{"compound": "acetic acid adsorbed on hydroxylated α-Al2O3(0001), with 5.1 terminal OH and 5.1 bridging OH per nm²", "system": "coverage 0.73 per nm², intact", "method": "r²SCAN+rVV10", "remark": "a bond of the surface opens", "min. d(O–Al), adsorbate O to surface Al [Å]": 1.92, "shortest hydrogen bond (O-H···O), adsorbate H to acceptor [Å]": 1.45, "largest-magnitude change in O-H bond length on adsorption (signed) [Å]": 0.099, "largest-magnitude change in C-O bond length on adsorption (signed) [Å]": -0.069, "largest C-C bond length change, adsorbed minus free molecule [Å]": -0.013}